DFT results

Calculations on gaseous Pt(O2CH)2 (name: bis(formato)platinum) with ωB97M-V//ωB97X-D3(BJ) yield a platinum 5d content of the orbital containing the added electron in the rearranged negative ion of 80 %, an oxygen 2p content of the orbital containing the added electron in the rearranged negative ion of 17 % and a root-mean-square radius of the orbital occupied by the excess electron in the rearranged anion of 1.4 Å.